Simulation summary

Formula  Case  Functional  Remark  Result
β-Si₃N₄(0001) slab capped with 6.0 NH₂/nm² and 6.0 NH/nm²  etch step (*N)TiF3 + HCl(g) → *NH + TiClF3(g) (HCl breaking the last Ti-N back bond; once the site has reacted with 2 HF; Ti in place of the reacting Si atom; the site also has a dative bond to *NH; the site also has a dative bond to *NH2), cell area 1.50 nm²  r²SCAN+rVV10  the reference surface relaxed to a lower form; charges from the smooth valence density  net Bader charge on the Ti atom involved in the reaction at the transition state 2.33 e; net Bader charge on the Cl atom involved in the reaction at the transition state -0.40 e; net Bader charge on the H atom involved in the reaction at the transition state 0.39 e
bare anatase TiO₂(001)  etch step CF4(g) → CF3 (on 1 O and 1 Ti) + F (on 1 Ti), with the surface's Ti-O parted (CF4 breaking its C-F bond), 1.28 nm² supercell  r²SCAN+rVV10  the saddle covers only a later part of the step; the surface is metastable, as it has a lower form  Bader charge of the reacting Ti at the TS 2.33 e; Bader charge of the reacting O at the TS -0.93 e; Bader charge of the reacting C at the TS 2.52 e; Bader charge of the reacting F at the TS -0.64 e